First-principles data

- zinc blende TaC, (110) facet, 6.7-Å-thick slab: PBEsol valence band maximum below the vacuum level 4.24 eV